First-principles data

PBEsol run on hydroxylated α-Al2O3(1-102), with 4.1 terminal OH and 4.1 bridging OH per nm², band of the O-H stretch of OH bonded to Al and Hf (the lower in wavenumber of 2 such; one mode per cell) at the reacting site after the step O-H* + HfCl4 → O-HfCl3* + HCl, 1.2 nm² cell (remark: such values missed their lab check in r2SCAN+rVV10; the product may have lower forms) finished: band position (harmonic approximation) = 3540 cm^-1
r2SCAN+rVV10 on rescaled rev-vdW-DF2 geometries run on H diffusion into the Cu(100) surface, the most weakly bound atom of an adsorbed layer of 15.4 H atoms/nm² (9 per cell), with the others left on the surface, from its most stable site on the surface to that up to 2.15 Å deep (remark: not checked against measurements; a lower minimum on the outer side makes the barrier from there higher; the saddle leads to a state with another adatom moved) finished: overall barrier height excluding zero-point energy = 0.43 eV
HSE06-D3(BJ)//r2SCAN+rVV10 run on NH2/NH-terminated β-Si3N4(0001) (6.0 and 6.0 nm⁻², respectively), reaction N-H* + W(NtBu)2(NMe2)2 → N-W(NtBu)(NHtBu)(NMe2)2* (addition across a double bond), 1.50 nm² cell finished: calculated energy gap of the unreacted thin slab including surface states = 4.14 eV, energy of the slab's highest occupied state with respect to vacuum prior to reaction = -4.86 eV, pre-reaction slab LUMO (vs. vacuum) = -0.73 eV, calculated electronic gap of the thin slab model with its surface states in the TS structure = 3.44 eV, calculated thin-slab E_g including surface states in the adsorbed-product state = 3.26 eV
r2SCAN+rVV10 with HSE06 band edges run on wurtzite CdSe (space group P63mc, no. 186), Bi replacing Se (remark: this method missed its lab check on levels) finished: zero-phonon line energy E_ZPL for capture of a hole by the defect with charge -1 = 1.08 eV, Franck-Condon shift d_FC for capture of a hole by a center of charge -1 = 0.27 eV, mean phonon energy E_ph for capture of a hole by the -1 charge state = 16 meV, Huang–Rhys factor S (lower bound, hole capture, q = -1) = 17.5, classical barrier ΔE_b for non-radiative hole capture in the -1 charge state = 0.60 eV, full width at half maximum of the emission band at 300 K for hole capture at charge -1 = 0.28 eV
HSE06 run on CuAu-ordered Ga0.5Al0.5As, Ni replacing Ga, an ordered alloy (remark: a charge may not be stable; this method missed its lab check) finished: lowest stable charge state = -2 e
binary-encounter-Bethe (BEB) theory on G0W0 levels//ωB97X-D3(BJ) run on gaseous SeH(OtBu), name: (tert-butoxo)hydridoselenium (remark: not checked against measurements) finished: Maxwell-averaged electron ionisation rate coefficient ⟨σv⟩ at T_e = 2 eV = 4.9e-16 m³/s, Maxwell-averaged electron ionisation rate coefficient ⟨σv⟩ at T_e = 3 eV = 3.8e-15 m³/s, Maxwell-averaged electron ionisation rate coefficient ⟨σv⟩ at T_e = 5 eV = 2.4e-14 m³/s, Maxwell-averaged electron ionisation rate coefficient ⟨σv⟩ at T_e = 10 eV = 1.3e-13 m³/s
ωB97M-V/SMD//B3LYP-D4 with 12 explicit outer waters run on the aqueous equilibrium [Ga(C5H7O2)(H2O)4]²⁺ + C5H7O2⁻ ⇌ [Ga(C5H7O2)2(H2O)2]⁺ + 2 H2O, ligand, in any protonation state: acetylacetonate (remark: this method missed its lab check; the method's mean absolute error on like measurements is 2.5 log units) finished: log₁₀ K_bind (25 °C) = 11.0, ΔG°_rxn(25 °C) = -62.5 kJ mol⁻¹
harmonic transition-state theory on optB88-vdW//rev-vdW-DF2 run on reaction W((CH3)3CN)2(N(CH3)2)2* → W((CH3)3CN)2(N(CH3)2)* + N(CH3)2* on Si-terminated tetragonal WSi2(112) (remark: the same calculation in rev-vdW-DF2 missed its lab check on barriers; the saddle has no imaginary mode on a rigid slab; the surface itself rearranges; the barrier may be too low, as DFT didn't follow the whole path) finished: lg(k_fwd/s⁻¹) at 200 °C = 10.4, lg(k_fwd/s⁻¹) at 300 °C = 10.9, lg(k_fwd/s⁻¹) at 400 °C = 11.3, log10 of the reverse rate constant in s⁻¹ at 300 °C, per site at unit coverages = 0.2
DD-r2SCAN run on zinc-blende ZnSe (space group F-43m), In on Zn's site next to a vacancy of Se, in its lowest form at each charge (remark: not checked against measurements) finished: lowest principal value of the defect elastic dipole, q = -1, Fermi energy at the valence-band maximum (expansion positive) = -9.5 eV, intermediate principal component of the defect elastic dipole in charge state -1, Fermi energy at the valence-band maximum, positive for a defect that expands the host = -8.3 eV, largest eigenvalue of the defect force-dipole tensor at charge -1, with the Fermi level at the valence band edge (positive when the defect expands the lattice) = -1.2 eV
optB88-vdW on rev-vdW-DF2 geometries run on adsorbate-free monoclinic HfO2(001) surface, ordered monolayer of the phosphonic acid C6H2F5O3P (R-PO(OH)2 → RPO3H* + H*, R = pentafluorophenyl, H* on a surface anion), 2.53 molecules per nm², 2 per cell (remark: not checked against measurements; the surface may rebuild to a lower form; protons moved, so the layer isn't quite the equation's product; includes a rearrangement of the surface) finished: SAM formation energy per molecule vs the unfunctionalized surface and gas-phase precursor (negative if exothermic) = -4.40 eV
LC-ωPBE-D3(BJ)/SMD//B3LYP-D4 with no outer waters and a literature proton hydration energy run on dissociation of aqueous [SnCl2(H2O)] into H⁺ and [SnCl2(OH)]⁻ (remark: the same calculation in ωB97M-V/SMD missed its lab check; the method's mean absolute error on like measurements is 4.1 log units) finished: acidity constant pK_a at 25 °C = 4.9
RPBE run on gold adatom on ruthenium (10-10) (remark: the same calculation in r2SCAN+rVV10 missed its lab check on barriers; the program warned about an electronic state; the slab's magnetism may be an artefact) finished: adatom migration barrier for hopping in the most favorable direction = 0.184 eV, activation energy for adatom hopping in the second easiest direction = 0.407 eV
HSE06 run on ordered Hf0.5Zr0.5O2 (space group Pc, no. 7), La–Si defect pair (La_Zr–Si_Hf), polar orthorhombic phase, Hf and Zr in alternate (001) planes, charge 0, spin 1/2, about C1 symmetry, nucleus: Si with 4 O at 1.66 to 1.70 Å, part of the defect, 2.81 Å from the atom with the most spin (remark: a lower, rearranged state exists; the isotropic part lacks core polarization) finished: A_iso(²⁹Si) = 1.66 MHz, silicon-29 dipolar hyperfine coupling constant (A∥ − A_iso)/2 = -0.41 MHz
r2SCAN+rVV10 run on TiSi2O6 glass, one CH4 molecule, at one cell's bottleneck, in a ring of 3 Ti, 4 Si and 7 O atoms, centred 2.17 Å from the nearest atom of the undisturbed glass, closest contact H to O 2.09 Å, at the transition state (remark: a learned potential made the glass) finished: atoms-in-molecules (AIM) net molecular charge = 0.01 e, max. bond length (molecule) = 1.085 Å, maximum displacement d_max of any glass atom = 0.57 Å, energy cost of deforming the glass = 0.88 eV
r2SCAN molecular dynamics run on SiO2(101) (α-cristobalite) with single silanols at 4.9 nm⁻², one impact of a neutral 25 eV Ar atom, incident along the normal, aimed at a point 0.1 Å from the highest Si atom, on a line that passes 0.87 Å from O at the top and 1.68 Å from H 0.1 Å above the top, slab at 0 K, depths below the host's highest atom, negative above it (remark: one trajectory, not a mean) finished: distance from the projectile to the nearest atom at 1.2 fs = 3.31 Å, distance from the projectile to the nearest atom at 7.1 fs = 2.69 Å, distance from the projectile to the nearest atom at 13 fs = 2.11 Å, distance from the projectile to the nearest atom at 20.4 fs = 1.72 Å, distance from the projectile to the nearest atom at 28.4 fs = 2.16 Å, distance from the projectile to the nearest atom at 39.4 fs = 1.90 Å
rev-vdW-DF2 run on loss of cyclopentadienyl from Al(CH3CH(CH2)CH3)2(Cp)* to give Al(CH3CH(CH2)CH3)2* and (Cp)* on the Al termination of Ni2Al3(10-11) (remark: this method missed its lab check) finished: E_a,app (from the gas-phase reactant) = -1.81 eV
RPBE on rescaled r2SCAN geometries run on ZrB2 (space group P6/mmm), Cl trapped at a vacancy of B, Cl next to 3 B and 6 Zr (remark: not checked against measurements) finished: binding energy of interstitial chlorine to the vacancy excluding ZPE (positive for attraction) = 6.17 eV, Cl–vacancy binding energy (relative to interstitial Cl, positive for attraction, with r2SCAN ZPE correction) = 6.23 eV
G0W0@ωB97X-D3(BJ)//ωB97X-D3(BJ) run on gaseous Nb(NtBu)(NEt2)2, name: (tert-butylimido)bis(diethylamido)niobium (remark: not checked against measurements) finished: binding energy of occupied level 13 counted down from the HOMO, degenerate levels counted once = 13.1 eV, binding energy of occupied level 14 counted down from the HOMO, degenerate levels counted once = 13.5 eV, binding energy of occupied level 15 counted down from the HOMO, degenerate levels counted once = 13.7 eV, binding energy of occupied level 16 counted down from the HOMO, degenerate levels counted once = 13.9 eV, binding energy of occupied level 17 counted down from the HOMO, degenerate levels counted once = 14.5 eV, binding energy of occupied level 18 counted down from the HOMO, degenerate levels counted once = 14.8 eV
transition-state theory with Eckart tunneling on r2SCAN-D4//ωB97X-D3(BJ) run on reaction of Sn(CH3)2F2 with HF to form Sn(CH3)F3 and CH4 in the gas phase (remark: the same calculation in ωB97M-V missed its lab check on rates) finished: log10(k_∞/cm³ molecule⁻¹ s⁻¹) at 100 °C = -23.3, log10(k_∞/cm³ molecule⁻¹ s⁻¹) at 200 °C = -21.1, log10(k_∞/cm³ molecule⁻¹ s⁻¹) at 300 °C = -19.7, log10(k_∞/cm³ molecule⁻¹ s⁻¹) at 400 °C = -18.7
RPBE on rescaled rev-vdW-DF2 geometries run on one Ga atom replacing one Si atom 5.3 Å under the Si-terminated (021) face of ZrSi2, axes c < a < b (remark: the same calculation in rev-vdW-DF2 missed its lab check on pure metals) finished: substitution energy of Ga for Si (Ga referenced to gas-phase GaH3 minus 3/2 H2, Si to solid Si) = -0.90 eV
r2SCAN+rVV10//rev-vdW-DF2 run on reaction MoO2(acac)2* → MoO(acac)2* + O* on Mo(321), acac: acetylacetonate (remark: the same calculation in rev-vdW-DF2 missed its lab check; the barrier may be far too high, as the path may not begin at the reactant's lowest pose) finished: forward activation barrier from the adsorbed reactant = 0.76 eV, E_a,app (from the gas-phase reactant) = -7.25 eV
r2SCAN+rVV10 with HSE06 band edges run on ordered Mg0.5Zn0.5Se (space group P-4m2, no. 115), Ir replacing Mg, an ordered alloy (remark: such peaks were too low in GaN) finished: free-to-bound emission peak (radiative electron capture, initial q = +1) = 1.47 eV
r2SCAN run on amorphous InGaZnO4 generated with a cooling rate of 3 K/ps, Ga atom (bonded to 4 O; 3.39 Å from the defect) at an O vacancy with one H 3.7 Å away (charge -1; as H on metal; the missing O was bonded to 1 In, 1 Ga and 2 Zn; the metals nearest to the vacant site are Ga at 1.2 Å, Ga at 1.7 Å, Ga at 2.8 Å, Zn at 3.0 Å and In at 3.3 Å) (remark: not checked against measurements; a learned potential made the glass; it may ionize in a larger cell; metals trap two of the electrons, and in HSE06 such forms are almost never as stable as charge +1; without the cell's charged background, about 0.2 eV higher per unit of positive charge; with the core hole its sign may differ) finished: initial-state chemical shift of the Ga 1s binding energy from its mean in the defect-free film = -0.26 eV, change in the atom's initial-state Ga 1s binding energy on introducing the defect = 0.07 eV
LAK on r2SCAN geometries run on amorphous InZnO_x (In/Zn = 1/2), O atom (bonded to 1 In and 3 Zn; 2.68 Å from the defect) at interstitial H (charge -1; as a hydroxyl; nearest metals Zn at 2.5 Å, Zn at 2.6 Å, Zn at 2.6 Å, In at 2.7 Å and In at 2.7 Å) (remark: such values missed their lab check; a learned potential made the glass; it may ionize in a larger cell; metals trap two of the electrons, and in HSE06 such forms are almost never as stable as charge +1; includes a lasting rearrangement of the glass) finished: NQCC C_Q for ¹⁷O = 2.23 MHz